First-principles data

Mo₃Rh₂Pt [No. 187]; r²SCAN; calculated Eg: 0.00 eV
TiSi3O8 [Pmmm]; r²SCAN; wavenumber of the lowest-lying optical phonon at the Brillouin zone centre (negative if imaginary): 152.1 cm-1; average lattice thermal conductivity at 300 K: 28.09 W/m·K; isotopically pure lattice thermal conductivity κ_pure at 300 K, averaged over x, y and z: 28.36 W/m·K
Sr₂Ni₂GaGe [No. 99]; r²SCAN (remark: without LO-TO splitting); highest optical phonon frequency at Γ: 224 cm-1
CaLaPdCu [No. 38]; r²SCAN+rVV10; electronic density of states near the Fermi level (within about 0.2 eV): 0.667 states/eV per atom; Fermi-surface average of vF: 4.032 10⁵ m/s
Sc₃Ru₂Ni [No. 123]; vdW-DF3-opt1; atomic volume: 15.7 Å³/atom
MgAuZn₂Se₄ [No. 121]; MS0 (remark: doubtful: it includes the strain energy of another functional's geometry); E_form: -0.57 eV/atom
LuPtGe₃ [No. 107], at the lattice parameters of LaPtGe₃; r²SCAN-L; electronic density of states near the Fermi level (within about 0.2 eV): 0.297 states/eV per atom
Sr₂BiH₂ [No. 139]; GGA-PBEsol; atomic volume: 22.6 Å³/atom